{"formula": "PtAgIr6", "sg": "P4/mmm", "xc": "DFT-HSE06", "B_0 [GPa]": 325}
{"formula": "C₁₆H₄₈Ge₄Ga₂P₂", "sg": "No. 2", "xc": "r²SCAN+D3(BJ)", "volume [Å3/atom]": 9.9}